Calculated properties

At the DFT (PBEsol) level, orthorhombic GeSc2Te4 (space group Cccm) shows a ΔHf of -0.80 eV/atom.
According to PET-OMat-S (machine-learned potential), Hg4SnSe5 (space group I4/mmm) has a ΔHf of -0.13 eV/atom.
At the MACE-MPA-0 (machine-learned potential) level, Al6NP3Sb2 (space group P3m1) shows a ΔHf of -0.36 eV/atom.
At the PBE+U level, tetragonal Cs4K2Fe2O5 (space group P4_2/mnm) shows a ΔHf of -1.40 eV/atom.
At the DFT (PBE) level, cubic PdAu2Sn (space group F-43m) shows a ΔHf of -0.18 eV/atom.
At the DFT (PBE) level, rhombohedral LaWN3 (remark: doubtful: it includes the strain energy of another functional's geometry) shows a ΔHf of -1.01 eV/atom.
At the PBE+D3(BJ) level, Al2PAs (space group R3m) shows a ΔHf of -0.49 eV/atom.
At the DFT (PBE) level, CuSbOS (space group R3m) shows a ΔHf of -0.52 eV/atom.
According to SevenNet-l3i5 (machine-learned potential), hexagonal Mg2ZnO3 (space group P-6m2) has a ΔHf of -2.23 eV/atom.
According to DFT (PBEsol), tetragonal HfZrN2F2 (space group P-4m2) has a ΔHf of -2.40 eV/atom.
At the DFT-LDA level, monoclinic Pd2Ni2GeSi3 (space group Pm) shows a ΔHf of -0.52 eV/atom.
According to r2SCAN meta-GGA, cubic TiPb2TaO6 (space group Fm-3m) has a ΔHf of -2.45 eV/atom.